DFT results

Bi<sub>4</sub>SeS<sub>5</sub> [Pm, #6], 2D slab, 2 layers by HSE06@PBE (remark: doubtful) -> conduction band minimum below the vacuum level 4.93 eV
InMgBa<sub>2</sub>Ge<sub>2</sub> [Pmm2, #25], cadmium at the magnesium position, 1 in 4 by MACE-MPA-0 (machine-learned potential) -> energy of substitution -0.05 eV
Zn<sub>2</sub>SeTe [R3m, #160], chlorine at the selenium position, 1 in 7 by DFT (LDA) (remark: doubtful: it includes the strain energy of another functional's geometry) -> energy of substitution 0.84 eV
TiSiC<sub>2</sub>(11-20) [R3m, #160], 9.6 Å film by LAK -> computed E<sub>gap</sub> 1.04 eV
CuSr<sub>2</sub>O<sub>3</sub>(100) [Immm, #71], 3.6 Å film by BLYP (remark: doubtful: it includes the strain energy of another functional's geometry) -> surface energy γ 0.89 J/m2
wurtzite CdSe [P6<sub>3</sub>mc, #186] by DFT-PBE -> computed minimum vertical band gap 0.550 eV; vs experiment: band gap = 1.74 eV (300 K)
Zr<sub>4</sub>HfN<sub>5</sub>(010) [Immm, #71], 4.5 Å film by PET-OMAD-S (machine-learned potential) -> surface energy γ 1.46 J/m2
Sb<sub>2</sub>Te<sub>3</sub> [R-3m, #166], 2D slab, 2 layers by PBE+D3(BJ) -> ionization potential (IP) 4.64 eV